HSE06 run on LaScSb (I4/mmm) finished: DOS near EF (about ±0.2 eV) = 0.930 states/eV per atom
PBEsol run on NbFe2 (Fd-3m), spins ferromagnetic finished: DOS near EF (about ±0.2 eV) = 1.367 states/eV per atom, spin polarisation in the vicinity of the Fermi level = -2.87 %, largest atomic spin magnetic moment = 0.980 μ_B
PBEsol run on La₂Ni₃ZnSb₄ (P-4m2) (remark: doubtful: the average over energy may be far from the value at the Fermi level itself, and can even change the other way) finished: DOS near EF (about ±0.2 eV) = 0.398 states/eV per atom
WC run on Co₂AuCu₂In (P3m1) finished: DOS near EF (about ±0.2 eV) = 1.002 states/eV per atom, spin polarisation in the vicinity of the Fermi level = -61.14 %, largest atomic spin magnetic moment = 1.178 μ_B
PBEsol run on MgZn2 (C2/c), +1.5% biaxial strain in the (001) plane, other dimensions held finished: DOS near EF (about ±0.2 eV) = 0.261 states/eV per atom, strain-induced change in total energy = 1.362 meV atom⁻¹
LDA run on YPt₂P₂ (P4/nmm) finished: DOS near EF (about ±0.2 eV) = 0.239 states/eV per atom
WC run on AuAl (P2₁3) finished: DOS near EF (about ±0.2 eV) = 0.191 states/eV per atom
r2SCAN-L run on SbBPAs (R3m) finished: DOS near EF (about ±0.2 eV) = 0.233 states/eV per atom, Fermi-surface average of vF = 12.53 10⁵ m/s
HSE06 run on SrPdPO₆ (P312) (remark: doubtful: the average over energy may be far from the value at the Fermi level itself, and can even change the other way) finished: DOS near EF (about ±0.2 eV) = 0.440 states/eV per atom
PBEsol run on Hf3Zr3CoBi2 (P-62m), -1% biaxial strain in the (0001) plane finished: DOS near EF (about ±0.2 eV) = 0.799 states/eV per atom, strain-induced change in total energy = 3.095 meV atom⁻¹, mean biaxial stress (tension positive) = -2.202 GPa
r2SCAN+D3(BJ) run on VN₂S₆ (R3) finished: DOS near EF (about ±0.2 eV) = 0.393 states/eV per atom
r2SCAN run on Al₃Mo₂Cu (P4/mmm), on the lattice of Ti3Mo2Cu finished: DOS near EF (about ±0.2 eV) = 0.831 states/eV per atom, stiffness matrix element C33 = 99.55 GPa, stiffness matrix element C44 = 75.71 GPa